DFT results

gaseous SbH2Et (name: ethyldihydridoantimony) was studied in r²SCAN-D4//ωB97X-D3(BJ) (remark: not checked against measurements; the ion is at best metastable), where its adiabatic electron affinity (AEA) equals -0.55 eV and its vertical detachment energy of the anion equals 0.40 eV.
A surface Si atom (bonded to 3 Si, and to O of the adsorbate; 0.1 Å above the adsorbate-free surface's top heavy atom) beside reacted acetylacetone (enol) (turned into C5H9O2 (with H from the slab, on Si)) on H-terminated Si(110) (one H per top-layer Si atom) (0.80 nm⁻² coverage) was studied in r²SCAN ΔSCF on r²SCAN+rVV10 geometries (remark: other products may be lower), where its binding energy E_b of the silicon 2p3/2 level with respect to the vacuum level of the surface without adsorbates (calibrated to one measured line) equals 104.73 eV, its Si 2p3/2 chemical shift referenced to the substrate's own Si 2p3/2 line equals 0.85 eV, its Si 2p3/2 BE shift from the substrate line (initial-state part only) equals 0.47 eV and its Si 2p3/2 final-state shift vs. the substrate line equals 0.38 eV.
the gas-phase dissociation Hf(NMe2)3⁺ → Hf(NMe2)2 + NMe2⁺ was studied in ωB97M-V//ωB97X-D3(BJ) (remark: not checked against measurements; a ground state's spin is unsure; the ion is taken intact, though it has a lower isomer), where its 0 K dissociation energy equals 7.22 eV.
the gas-phase dissociation HfF4(OMe2) → HfF4 + Me2O was studied in r²SCAN-D4//ωB97X-D3(BJ) (remark: not checked against measurements), where its dissociation energy at 0 K equals 0.89 eV.
Within transition-state theory on HSE06-D3(BJ)//r²SCAN+rVV10, the reaction Ge (adatom) + Si (top layer) → Ge (top layer) + Si (adatom) (an adatom's exchange into the top layer) on clean Si0.5Ge0.5(001)-(2×1) surface of a layer commensurate with the silicon lattice (−2.0% in-plane strain) (cell cross-section 2.36 nm² parallel to the surface) (remark: not checked against measurements; one random arrangement of the alloy) is found to have a log10[k(400 °C)/s⁻¹] of 3.5, a log10[k(600 °C)/s⁻¹] of 5.7, a log10[k(800 °C)/s⁻¹] of 7.1 and a log10[k(1000 °C)/s⁻¹] of 8.0.
Within B2GP-PLYP-D3(BJ)//ωB97X-D3(BJ), the gas-phase dissociative ionization e⁻ + Mo(C4H6)(CO) → Mo(C4H6)⁺ + CO + 2 e⁻ (ligand: butadiene) (remark: not checked against measurements) is found to have a thermodynamic threshold energy at 0 K of 8.18 eV.
bcc Mo bicrystal containing interstitial N at an asymmetric Σ75 boundary, (3 -4 0)∥(2 -11 10), misoriented by 52.2° (site 18 of 147, sorted from most to least stable with an ML potential, 0.67 solute atoms nm⁻²) was studied in DFT (r2SCAN), where its smallest distance between an nitrogen atom and any molybdenum atom equals 2.02 Å, its nitrogen solute charge by Bader partitioning equals -1.49 e and its V_Vor of solute N equals 10.8 Å3.
Within DFT (PBEsol), H on O's site in a stack of amorphous HfO2 between TiN(001) electrodes with 5.2 more O per nm² (2.6 Å from the electrode's outer plane at interface 1, at a site bonded to 1 Hf + 1 Ti, 8.6×10¹³ per cm²) (remark: one site in one model; the defect moves or rebonds away from this site; its own relaxation would lower it; not checked against measurements) is found to have a ΔE_f at the gate-electrode Fermi level, H2 and O2 molecules as references of 2.56 eV.
Within rev-vdW-DF2//r²SCAN+rVV10, bis(cyclopentadienyl)dihydridomolybdenum adsorbed on a full inhibitor layer of butanethiol (bound by BuSH → C4H9* + S* + ½ H2; 2.7 per nm²), less one molecule per cell, on clean W(110) (cell footprint 1.48 nm²) (remark: not checked against measurements) is found to have a molecular ΔE_ads (negative for binding) of -2.49 eV.
Within HSE06-D3(BJ) on r²SCAN+rVV10 geometries, one H2S molecule on free-standing nanoporous graphene (one C6 ring removed, 6 pore-edge C atoms replaced by N) (remark: r2SCAN+rVV10 missed its lab check on the few such cases measured; the molecule can also react with the sheet) is found to have an adsorption energy (in its physisorption well on the way in, negative if bound) of -0.460 eV and an adsorption energy (in its physisorption well on the way out, negative if bound) of -0.410 eV.
the surface dissociation step AlFI2* + * → AlFI* + I* on Al/Co-terminated CoAl(110) was studied in r²SCAN+rVV10//rev-vdW-DF2 (remark: the same calculation in rev-vdW-DF2 missed its lab check; an adsorbate has partly split; the slab's lower magnetic state isn't used), where its transition-state energy relative to the adsorbed reactant equals 0.24 eV.
Within r²SCAN+rVV10, the reaction Mo(cht)(CO)3 → Mo(cht)(CO)2* + CO (Mo(cht)(CO)3 = tricarbonyl(cycloheptatriene)molybdenum) at a full inhibitor layer of (dimethylamino)trimethylsilane (bound by SiMe3(NMe2) + H* → SiC3H9* + C2H7N; 2.8 per nm²), less one molecule per cell, on a-SiO2 with a surface OH coverage of 4.1 per nm² (cell footprint 1.45 nm²) (remark: not checked against measurements; from a constrained structure, not a true saddle; one patch of a glass that a learned potential made; the slab has a lower form) is found to have a TS energy relative to separated reactants of 1.28 eV, a reaction barrier from the adsorbed state of 2.03 eV and a ΔE_TS, inhibited minus uninhibited surface, each at its best site of 0.60 eV.
Within rev-vdW-DF2, Ir(cyclo[CCHCHCHCH])(CO)2 adsorbed on Si-terminated IrSi(011) (axes b < a < c) is found to have a net atoms-in-molecules (AIM) charge of the adsorbate of -1.48 e, a work function shift on adsorption at 1 adsorbate per 1.57 nm² of 0.10 eV and a maximum harmonic vibrational wavenumber of the adsorbate of 3118 1/cm.
Within ωB97M-V/SMD//B3LYP-D4, the aqueous cleavage of the Si-O bond of Si(CH=CH2)(OH)2-OSiH3 (a cluster model of a low-k film or a silane's monolayer) by H3PO4 (3 additional explicit H₂O, etchant at 1 mol L⁻¹, associative reaction path) (remark: this method missed its lab check; the change with temperature is unreliable) is found to have a Gibbs free energy barrier at 80 °C (largest rise from the reactants or any preceding minimum) of 98.0 kJ mol⁻¹, a base-10 logarithm of the per-bond Eyring rate in s⁻¹ at 80 °C and an etchant concentration of 1 mol L⁻¹ of -1.6, a Gibbs free energy barrier at 160 °C (largest rise from the reactants or any preceding minimum) of 116.9 kJ mol⁻¹ and a base-10 logarithm of the per-bond Eyring rate in s⁻¹ at 160 °C and an etchant concentration of 1 mol L⁻¹ of -1.1.
Within PW6B95-D3(BJ)//ωB97X-D3(BJ), the vapor-phase ligand metathesis of In(CH3)3 with SiCl4 giving In(CH3)2Cl and SiCl3CH3 (remark: not checked against measurements) is found to have a singlet TS enthalpy relative to isolated reactants (T = 298 K) of 87.7 kJ mol⁻¹.
isolated Pd atom on substrate-free 1T-TiS2 single layer with a cross-layer S vacancy pair on nearest-neighbour top and bottom sites (at its final position after adsorption) was studied in r²SCAN+rVV10, where its Bader effective charge of Pd, positive for electron loss equals -0.52 e, its Hirshfeld magnetic moment of Pd equals 0.00 Bohr magnetons, its total spin moment M_tot equals 1.96 Bohr magnetons, its shortest Pd–S distance d_min equals 2.39 Å and its shortest Pd–Ti distance d_min equals 2.49 Å.
gaseous AsOI2 (name: diiodooxoarsenic) was studied in ωB97X-D3(BJ), where its ω_harm (mode 1 of 6, numbered by increasing wavenumber) equals 68 1/cm, its ω_harm (mode 2 of 6, numbered by increasing wavenumber) equals 164 1/cm, its ω_harm (mode 3 of 6, numbered by increasing wavenumber) equals 173 1/cm, its ω_harm (mode 4 of 6, numbered by increasing wavenumber) equals 233 1/cm, its ω_harm (mode 5 of 6, numbered by increasing wavenumber) equals 284 1/cm and its ω_harm (mode 6 of 6, numbered by increasing wavenumber) equals 946 1/cm.
Within hybrid DFT (HSE06), the (-101) twin interface in monoclinic HfO2 (remark: from thin grains and few k-points, so it can be tenths of an eV off) is found to have a theoretical energy gap E_g of 5.65 eV, a highest occupied level relative to the bulk valence band maximum of 0.06 eV and a lowest unoccupied level minus the bulk CBM of 0.03 eV.
An H atom (neighbours Zn at 1.69 Å (which has 4 O), In at 2.43 Å (4 O); nearest O at 2.27 and 2.60 Å) with the most spin in its sphere at interstitial H (charge 0; as H on metal; nearest metals Zn at 1.7 Å, In at 2.4 Å, Zn at 2.7 Å, Zn at 3.0 Å and Zn at 3.8 Å) in low-density amorphous InGaZnO4 (5.53 g/cm³) was studied in LAK on r²SCAN geometries (remark: a learned potential made the glass; the structure isn't a minimum in HSE06; this form is never the stable one in HSE06), where its A_iso(¹H) equals 818 MHz, its ¹H hyperfine interaction along the principal axis of weakest coupling equals 815 MHz, its intermediate-magnitude principal value of the ¹H hyperfine tensor equals 818 MHz and its principal hyperfine parameter A_ii of ¹H (largest in magnitude) equals 821 MHz.
Within ωB97M-V/SMD//B3LYP-D4, the third transition state in the aqueous cleavage of the Si-O bond of Si(OH)2F-OSiH3 (a cluster model of SiO2) by water (helped by H3PO4) (3 further explicit waters, etchant at 1 mol/L, associative path; at this point: H transfer) is found to have a bond order (Wiberg) of the Si–O linkage to the departing fragment of 0.43, an IAO charge on the central Si atom of 1.92 e and a leaving O atom charge (IAO) of -0.92 e.
Within transition-state theory on optB88-vdW//r²SCAN+rVV10, the reaction Si(nBu)(OH)3 → C4H11O3Si* + H* (by O-H scission; Si(nBu)(OH)3 = butyltrihydroxysilane) on a-Al2O3 with a surface OH coverage of 7.2 per nm² (surface cell area 1.11 nm², p = 10 Pa) (remark: r2SCAN+rVV10 missed its lab check on sticking probabilities; crowded by its periodic images; one patch of a glass that a learned potential made; the product can fall back, so it assumes a further step that takes 1 s; the slab has a lower form) is found to have a log10(net TOF / s⁻¹) at 150 °C, without competing reactions of -5.1, a log10(net TOF / s⁻¹) at 250 °C, without competing reactions of -4.0, a log10(net TOF / s⁻¹) at 350 °C, without competing reactions of -4.0 and a log10(net TOF / s⁻¹) at 450 °C, without competing reactions of -5.7.
Within rev-vdW-DF2, CH3 adsorbed on Ru(0001) precovered with 5.9 I per nm² (1.02 nm² cell) is found to have a shortest adsorbate-to-substrate C–Ru bond distance of 2.15 Å and a C–H bond length in the adsorbate of 1.10 Å.
Within ωB97M-V//ωB97X-D3(BJ), the gas-phase dissociation B(allyl)Cl2 → BCl2 + allyl (remark: not checked against measurements) is found to have a dissociation energy at 0 K of 3.89 eV.
Within PBE0-D4//rev-vdW-DF2, the sublimation 1/2 In2(dmae)2(Me)4(s) → InC6H16NO(g) (molecular crystal, space group Pccn, 4 formula units per primitive cell) (remark: the same calculation in rev-vdW-DF2 missed its lab check on differences between like compounds) is found to have a magnitude of the static lattice energy (vibrations neglected) of 128.5 kJ mol⁻¹ and a Δ_subH at 298 K (approximated by static Δ_subE − 2RT) of 123.5 kJ mol⁻¹.